Simulation summary

formula  space group  system  theory  result
Al2 Pu1 Zn2  I4/mmm  -  PBE  formation energy per atom -0.24 eV/atom
Hg1 I6 Pt2  P-1  no spin  r2SCAN+rVV10  volume 35.1 Å³ per atom